Pd8TaIn7 [Fd-3m], far pair; GGA-PBEsol (remark: doubtful); pairwise interaction energy ΔE_int (positive = repulsive) 0.494 eV
Zn3Al2Se6 [R3, #146], Bi on the Se site (site 1 of 4), 1 in 24; EV93; net spin magnetic moment per cell 0.986 μB; largest local magnetic moment (spin contribution) 0.277 μB
KCNS [Pbcm, #57]; GGA-PBEsol; calculated minimum vertical band gap 3.981 eV
AgZnVO4 [I-4, #82], (100) face, 12.6 Å film; mBEEF; ionisation energy 7.3 eV